DFT results

Calculations on Mg14ZnVO16 [No. 47] with r2SCAN meta-GGA yield a mean spins with what they induce (V) of 2.96 μB.
Calculations on CrSnTe3 [No. 11] with r²SCAN+rVV10 yield a site moments (Cr) of 3.20 μB.
Calculations on Ag2PbSeS [I4cm] with r²SCAN+rVV10 yield a mean electron mass of 0.20 m_e.
Calculations on La3Zn2Si4 [No. 12] with r2SCAN meta-GGA yield a mean Bader basin volume (La) of 23.2 Å³, a mean Bader basin volume (Zn) of 18.5 Å³ and a mean Bader basin volume (Si) of 22.9 Å³.
With HSE06 hybrid DFT, we obtain for Ag2CdSnBr6 [No. 146] a theoretical band gap of 2.96 eV.
Calculations on MnRuIrSi [No. 216] with r2SCAN meta-GGA yield a plasma frequency of 3.13 eV, a rms Fermi velocity of 3.65 ×10⁵ m/s and a resistivity times mean free path of 19.8 ×10⁻¹⁶ Ω m².
With r2SCAN meta-GGA, we obtain for Sr2Au3Al4Sb [No. 115] a unscreened plasma energy of free electrons of 4.26 eV, a least unscreened plasma energy over polarisations of 2.50 eV, a lowest plasmon of 12.62 eV, a plasmonic quality −ε1/ε2 at 633 nm of 0.18, a sunlight absorbed by an opaque piece of 37 % and a daylight through a 10 nm film of 28 %.
Calculations on Zr5TiZn3 [No. 193] with r2SCAN meta-GGA yield a field gradient Vzz (Ti) of -1.02 ×10²¹ V/m², a field gradient's asymmetry (Ti) of 0.00, a quadrupole coupling size (Ti) of 6.07 MHz, a highest NQR line (Ti) of 1.30 MHz, a field gradient Vzz (Zn) of 0.93 ×10²¹ V/m² and a field gradient's asymmetry (Zn) of 0.76.
Calculations on BaCa4Zn [P4/mmm] with r2SCAN meta-GGA yield an absorption of a small sphere in water (400 to 700 nm) of 52 μm²/μm³ and an absorption of a small sphere in water (700 to 1350 nm) of 6.6 μm²/μm³.
With r²SCAN+U, we obtain for PbMn3(PO4)3 [Imma] a mean Bader basin volume (Pb) of 22.7 Å³, a mean Bader basin volume (Mn) of 9.4 Å³, a mean Bader basin volume (P) of 2.8 Å³ and a mean Bader basin volume (O) of 14.7 Å³.
With r²SCAN+rVV10, we obtain for ZrTi2Te6 [No. 162] (remark: metallic, and in good metals electrons carry most of the heat) a bulk over shear modulus of 1.52, a longitudinal sound speed of 3.03 km/s, a transverse sound speed of 1.79 km/s, a mean sound speed of 1.99 km/s, a Debye temperature of 194 K and a minimum lattice thermal conductivity of 0.39 W/(m K).
Calculations on CsBi(SeO4)2 [No. 148] with r2SCAN meta-GGA yield an electrons per atom (filled shells, Cs 5p) of 6.0, a band centre from the valence band top (filled shells, Cs 5p) of -5.54 eV, an electrons per atom (filled shells, Bi 6s) of 1.9, a band centre from the valence band top (filled shells, Bi 6s) of -7.75 eV, an electrons per atom (filled shells, Bi 6p) of 1.1 and a band centre from the valence band top (filled shells, Bi 6p) of -4.40 eV.
With r2SCAN meta-GGA, we obtain for HfPt5P [No. 123] an interband ε2 (3 eV) of 21 and an interband ε2 (5 eV) of 11.
With r²SCAN+rVV10, we obtain for PdTe2 (palladium ditelluride) [No. 36] a permittivity at 633 nm (ε1) of -10 and a permittivity at 633 nm (ε2) of 31.
With r2SCAN meta-GGA, we obtain for RbC2O2 [No. 12] an electrons per atom (filled shells, Rb 4p) of 6.0, a band centre from the valence band top (filled shells, Rb 4p) of -10.30 eV, an electrons per atom (filled shells, C 2p) of 2.2, a band centre from the valence band top (filled shells, C 2p) of -6.29 eV, an electrons per atom (filled shells, O 2p) of 4.8 and a band centre from the valence band top (filled shells, O 2p) of -4.30 eV.
With r2SCAN meta-GGA, we obtain for CoMn2S4 [Fd-3m] a colour CIELAB (L*) of 64, a colour CIELAB (a*) of -6, a colour CIELAB (b*) of -2 and a colour CIELAB (C*) of 6.
With r2SCAN meta-GGA, we obtain for RhTi2S4 [No. 12] a mean Bader basin volume (Rh) of 14.3 Å³, a mean Bader basin volume (Ti) of 9.1 Å³ and a mean Bader basin volume (S) of 20.8 Å³.
Calculations on Na4In3GaS8 [No. 166] with r2SCAN meta-GGA yield an electron density of states mass of 0.40 m_e, an effective density of conduction states at 300 K of 6.3e+18 per cm³, a distance to the next conduction band of 0.39 eV, a hole mass of 0.90 m_e, a hole density of states mass of 5.6 m_e and an effective density of valence states at 300 K of 3.3e+20 per cm³.
With r2SCAN meta-GGA, we obtain for Sc2ZrS3 [No. 194] a unscreened plasma energy of free electrons of 2.68 eV, a least unscreened plasma energy over polarisations of 1.92 eV, a lowest plasmon of 19.89 eV, a plasmonic quality −ε1/ε2 at 633 nm of 0.89, a sunlight absorbed by an opaque piece of 37 % and a daylight through a 10 nm film of 46 %.
Calculations on SrAgF4 [I4/mcm] with HSE06 hybrid DFT yield a sizes of the largest moments within atomic spheres (Ag) of 0.62 μB.
With r2SCAN meta-GGA, we obtain for Nd3GaO6 [No. 36] a bulk over shear modulus of 2.44, a longitudinal sound speed of 5.65 km/s, a transverse sound speed of 2.91 km/s, a mean sound speed of 3.26 km/s, a Debye temperature of 394 K and a minimum lattice thermal conductivity of 1.1 W/(m K).
Calculations on Na3TbAc2S6 [C2/m] with r²SCAN+rVV10 yield an electron density of states mass of 0.88 m_e, an effective density of conduction states at 300 K of 2.1e+19 per cm³, a distance to the next conduction band of 0.48 eV, a hole mass of 2.1 m_e, a hole density of states mass of 4.7 m_e and an effective density of valence states at 300 K of 2.6e+20 per cm³.
With r2SCAN meta-GGA, we obtain for Mo2CoB2 [No. 71] a quadrupole coupling size (Co) of 35.1 MHz, a highest NQR line (Co) of 6.95 MHz, a field gradient Vzz (B) of -0.43 ×10²¹ V/m², a field gradient's asymmetry (B) of 0.92, a quadrupole coupling size (B) of 0.423 MHz and a highest NQR line (B) of 0.239 MHz.
With r2SCAN meta-GGA, we obtain for Sc8CSe3S3 [R-3m] (remark: metallic, and in good metals electrons carry most of the heat) a bulk over shear modulus of 1.45, a longitudinal sound speed of 6.43 km/s, a transverse sound speed of 3.86 km/s, a mean sound speed of 4.27 km/s, a Debye temperature of 473 K and a minimum lattice thermal conductivity of 1.1 W/(m K).